Calculated properties

| crystal | symmetry | case | functional | remark | result |
|---|---|---|---|---|---|
| hexagonal VMo3S6Se2 | #187 | - | TM | doubtful: the moment doesn't fit the electron count, so bands are partly filled on this k-mesh | computed gap between filled and empty levels 0.000 eV |
| tetragonal La4Mg3Ge | #123 | - | r2SCAN | - | formation energy -0.31 eV/atom |
| orthorhombic Pt2Ta | #71 | (001)-oriented surface, film thickness 12.7 Å | MVS | - | density of states within about 0.2 eV of the Fermi level 0.823 states/eV per atom |
| alpha-yttrium dicarbide | - | sulfur incorporated on the carbon sublattice, 10% S substitution | r2SCAN | - | density of states within about 0.4 eV of the Fermi level 0.215 states/eV per atom |
| tetragonal Zn3La2Ca | #123 | cadmium incorporated on the zinc sublattice (next to 4 Ca and 4 La), 1 out of 12 | HSE06 | - | density of states within about 0.4 eV of the Fermi level 0.638 states/eV per atom |
| tetragonal PtRh2Ru | #99 | - | r2SCAN | - | lattice constant a 2.701 Å; lattice constant c 7.724 Å; density 14.79 g/cm³; mean distance to the nearest neighbour 2.675 Å; shortest distance between two atoms 2.650 Å |
| Nb5V | C2/m | (010) surface, 6.8 Å film | HSE12s | - | computed band gap 0.00 eV |
| Pd2NiSb6 | P-31m | (11-20) surface, 13.2 Å film | r2SCAN | - | mean distance to the nearest neighbour 2.574 Å; distance between the film's outermost nuclei 12.23 Å; shortest distance between two atoms 2.441 Å |
| trigonal Sn2Ta | #151 | neutral interstitial oxygen, 27-atom supercell, Ta-rich conditions | HSE06 | doubtful: it includes the strain energy of another functional's geometry | formation energy -0.83 eV |
| tetragonal Ni2Re5MnY4Si8 | #121 | - | HSE06 | doubtful: the cell isn't fully relaxed | volume 16.4 Å³/atom |
| tetragonal In8RhLa2 | #123 | silver incorporated on the indium sublattice (site 2 of 3), 12.5% Ag substitution | PBEsol+DMFT | - | largest lasting moment of a d shell in the paramagnet 0.040 μB; largest instantaneous moment of a d shell 1.131 μB |
| trigonal ordered In0.375Ga0.125Al0.5P | #156 | neutral gallium-on-indium antisite (site 1 of 3), cell size N_atoms = 48 | HSE06 | - | computed widest gap near the Fermi level 1.740 eV; computed gap between filled and empty levels 1.740 eV |
| trigonal TaHf2S2Se4 | #156 | neutral vacant sulfur site (next to 3 Ta), cell size N_atoms = 36 | r²SCAN+D3(BJ) | - | mean outward shift of the defect site's first shell of neighbours 0.432 Å; largest shift of a host atom 0.471 Å |
| Ni6Cu3Sn2Sb | P-3m1 | (10-10) surface, 10.8 Å film | HSE06 | - | density of states within about 0.2 eV of the Fermi level 0.411 states/eV per atom |
| orthorhombic ordered Ga0.125Al0.875N | #38 | neutral vacant gallium site, 64-atom supercell, referenced to the pure elements | LAK | doubtful: it includes the strain energy of another functional's geometry | formation energy 6.22 eV |
| orthorhombic AlCuCa | #62 | (100)-oriented surface, film thickness 10.5 Å | WC | doubtful: it includes the strain energy of another functional's geometry | surface energy 1.28 J/m2 |
| cubic SnZrBa2O6 | #225 | bismuth incorporated on the tin sublattice, 1 out of 4 | MACE-MPA-0 (machine-learned potential) | - | substitution energy 2.62 eV |
| tetragonal AuNi2Pt3 | #123 | - | EAM (force field) | - | elastic constant C44 60.04 GPa; Poisson's ratio (Hill average) 0.400; longitudinal speed of sound in a polycrystal 3.798 km/s; transverse speed of sound in a polycrystal 1.548 km/s; elastic Debye temperature 217.8 K |
| tetragonal HfSc2Mg | #123 | neutral vacant scandium site, cell size N_atoms = 48 | PBEsol | - | density of states within about 0.4 eV of the Fermi level 1.075 states/eV per atom |
| Ba5Sr5Mg2 | C2/m | neutral Mg vacancy, 36-atom cell | mBEEF | - | density of states within about 0.4 eV of the Fermi level 1.336 states/eV per atom |
| Zn3Se2Te | Cc | - | HSE06 | - | computed band gap 2.13 eV |
| α-UO3 | P-3m1 | neutral H interstitial, 36-atom cell, O-rich | r2SCAN | doubtful: it includes the strain energy of another functional's geometry | formation energy -0.41 eV |
| orthorhombic ZnLa2Ca | #71 | neutral lanthanum-on-zinc antisite, 36-atom supercell, referenced to the pure elements | MACE-MPA-0 (machine-learned potential) | doubtful | formation energy 1.30 eV |
| tetragonal CoNa3O2 | #136 | - | HISS | - | net magnetic moment 0.33 μB/atom |
| Bi2PdLa | - | film, in (101) orientation,, thickness ≈ 8 Å, indices referred to the ordered cell, Sb substituted for the outermost Bi | PBEsol | - | mean distance to the nearest neighbour 2.859 Å; height between the outermost atoms 7.554 Å; distance from a replaced site to the nearest atom of the rest of the film 2.627 Å |
| Y2Ir6Al3B | P-6m2 | - | r2SCAN | doubtful: the cell and its end members may not have kept one structure | energy of mixing from YIr3B2 and YIr3Al2 in the P6/mmm structure 67.71 meV/atom |
| rhombohedral ordered Mg0.4Zn0.6Se0.8Te0.2 | #160 | - | HSE06 | - | computed band gap 1.53 eV |
| monoclinic ZnCu2O4 | #15 | - | r2SCAN | - | lattice constant a 7.563 Å; lattice constant b 9.501 Å; lattice constant c 5.348 Å |
| cubic Pt3NiTi4Ge4 | #215 | - | HSE06 | - | computed band gap 1.07 eV |
| rhombohedral MgCN2 (magnesium cyanamide) | #166 | tantalum incorporated on the magnesium sublattice, 1 out of 16 | r2SCAN | - | lattice constant a 3.260 Å; lattice constant c 14.17 Å; mean distance from the doped site to its 6 nearest neighbours 2.256 Å; change in volume per atom 0.651 % |
| TiFeCoSn | F-43m | - | MACE-MPA-0 (machine-learned potential) | - | formation energy -0.32 eV/atom |
| BeO | F-43m | (110) surface, 13.4 Å film | LDA | - | ionization energy 7.52 eV |